compound, system, method, remark, energy difference between polarization states (up minus down) [J m-2]
tetragonal (P4mm) PbTiO3(001) sandwiched between short-circuited Al(001) electrodes, "16 cation planes thick, ending in TiO2 below and PbO above, fcc Al strained to fit the film, abrupt single-domain model", spin-polarized r2SCAN+rVV10 on geometries relaxed without spin, not checked against measurements; an electrode reconstructed, -0.62